monoclinic Ge2SbTe4 in C2/m, monoclinic / r2SCAN+rVV10 / elastic constant C46: 5.8 GPa
monoclinic LaPtAu2 in C2/c, monoclinic / r²SCAN (remark: elastically unstable) / elastic constant C44: -17.9 GPa / elastic constant C55: 46.2 GPa / elastic constant C66: 32.0 GPa / elastic constant C15: -2.7 GPa / elastic constant C25: 13.4 GPa / elastic constant C35: 11.2 GPa